{"formula": "orthorhombic Mn₂SiO₄", "sg": "Imma, #74", "xc": "r²SCAN+U", "largest atomic moment [μB]": 4.24, "magnetisation [T]": 0.00, "lead of parallel spins over the best other order [meV per magnetic atom]": -62, "experiment": "Mn2SiO4 (orthorhombic, Pnma): ordered moment = 5 μB (for Mn, 4.2 K)"}
{"formula": "Rb2MnF4", "sg": "I4/mmm", "xc": "HSE", "calculated band gap [eV]": 4.9}
{"formula": "MgHf2Rh5B2", "sg": "P4/mbm", "xc": "GGA-PBE", "density [g/cm³]": 11.04, "energy above competing phases [meV/atom]": 24, "cohesive energy [eV/atom]": 6.34, "states at Fermi level [per eV per atom]": 0.27}
{"formula": "tetragonal RaPa₂O₆", "sg": "P4/mmm, #123", "xc": "r²SCAN", "density [g/cm³]": 7.83, "energy above competing phases [meV/atom]": -7, "cohesive energy [eV/atom]": 7.14}
{"formula": "rhombohedral Yb₃Ni₂Si₂", "sg": "R3̄m, #166", "xc": "r²SCAN", "volume [Å³/atom]": 22}
{"formula": "cubic RbCoCrF₆", "sg": "F4̄3m, #216", "xc": "r²SCAN", "density [g/cm³]": 4.09, "energy above competing phases [meV/atom]": 40, "cohesive energy [eV/atom]": 4.39}
{"formula": "As2O3", "sg": "Fmm2", "xc": "r²SCAN+D4", "density [g/cm³]": 3.49, "experiment": "As2O3 (amorphous): density = 3.7026 g/cm³"}
{"formula": "tetragonal Cs₄Al₃F₁₃", "sg": "P4/mmm, #123", "xc": "LDA", "volume [Å³/atom]": 15}
{"formula": "orthorhombic Cs₄CoO₂Te", "sg": "Cmmm, #65", "xc": "r²SCAN", "net magnetic moment [μB/atom]": 0.0}
{"formula": "orthorhombic Y₃AlO₆", "sg": "Cmc2₁, #36", "xc": "an optimally tuned hybrid with spin-orbit coupling", "calculated band gap [eV]": 7.0}
{"formula": "cubic LiTaIr₂", "sg": "Fm3̄m, #225", "case": "temperature: 300", "xc": "scattering in proportion to the density of states in r²SCAN with spin-orbit coupling", "Seebeck coefficient without doping at 300 K, with scattering in proportion to the density of states [μV/K]": 29}
{"formula": "diaspore-type GaO(OH)", "xc": "r²SCAN", "density [g/cm³]": 5.20, "energy above competing phases [meV/atom]": -13, "cohesive energy [eV/atom]": 4.44, "experiment": "density = 5.2 g/cm³ (orthorhombic)"}